DFT results

ordered Hg$_{0.5}$Zn$_{0.5}$Te in Pna2$_{1}$, (100) surface plane, 3.8 Å film / HISS / calculated bandgap energy 2.48 eV
Al$_{2}$C in P6$_{3}$/mmc, Pb dopant on an Al site, 1 in 36 / optB88-vdW / density of states N(E) averaged over approximately E$_{F}$ ± 0.4 eV 0.119 states/eV per atom